First-principles data

When RhSi (P213) (on the lattice of CoSi) is calculated with DFT-LDA, the average DOS within approximately ±0.2 eV of the Fermi level is 0.093 states/eV per atom. We ran r2SCAN meta-GGA on CdMg4SSe4 (I-4m2) and found that its E_f is -1.36 eV/atom. We ran r2SCAN meta-GGA on tetragonal AuNbTaTi (P4mm, no. 99) and found that its average DOS within approximately ±0.2 eV of the Fermi level is 0.866 states/eV per atom and its average Fermi velocity is 3.679 10⁵ m/s. We ran HSE06 hybrid DFT on RuIr5 (Cmmm) and found that its atomic volume is 13.8 Å³/atom.